Simulation summary

tetragonal ScRu₄B₄ (space group I4₁/acd, no. 142), compare: mixture | RPBE against the same mixture | RPBE formation energy with respect to the mixture of competing phases: 43 meV/atom
trigonal RbInW₂O₈ (space group P3̄m1, no. 164) | r2SCAN | E_f: -2.25 eV per atom
Si: the Si(001) surface with 1 Br, 1 Cl and 2 H added, structure b53600 | PBEsol | energy relative to the starting structure: -2.09 eV
NdNiBi (space group F-43m) | r2SCAN | E_f: -0.74 eV per atom